Simulation summary

## 3C-SiC (space group F-43m), Si on C's site, in its lowest form at each charge
HSE06 results
remark: not checked against measurements
E_f(strained) − E_f(unstrained) for q = +1 at EF = E_VBM, hydrostatic ΔV/V0 = -1.5%: 319 meV
E_f(strained) − E_f(unstrained) for q = +1 at EF = E_VBM, hydrostatic ΔV/V0 = +1.5%: -311 meV
formation energy shift for q = +1 at EF = EV under -2% in-plane biaxial strain on (001), energetically preferred orientation: 559 meV
formation energy shift for q = +1 at EF = EV under +2% in-plane biaxial strain on (001), energetically preferred orientation: -461 meV
E_form(ε = -1%) − E_form(ε = 0), uniaxial σ ∥ [110], q = +1, EF = EV, lowest-energy orientation: 154 meV
E_form(ε = +1%) − E_form(ε = 0), uniaxial σ ∥ [110], q = +1, EF = EV, lowest-energy orientation: -134 meV

## HfSiO4 (space group I41/amd), P on Si's site next to interstitial H, in its lowest form at each charge
HSE06 results
remark: the pair may not be bound; not checked against measurements
E_f(strained) − E_f(unstrained) for q = +2 at EF = E_VBM, hydrostatic ΔV/V0 = -1.5%: 28 meV
E_f(strained) − E_f(unstrained) for q = +2 at EF = E_VBM, hydrostatic ΔV/V0 = +1.5%: -28 meV
ΔE_form (-2% biaxial strain, (001) plane, q = +2, EF at VBM): 102 meV
ΔE_form (+2% biaxial strain, (001) plane, q = +2, EF at VBM): -111 meV
E_form(ε = -1%) − E_form(ε = 0), uniaxial σ ∥ [100], q = +2, EF = EV, lowest-energy orientation: -5 meV
E_form(ε = +1%) − E_form(ε = 0), uniaxial σ ∥ [100], q = +2, EF = EV, lowest-energy orientation: -61 meV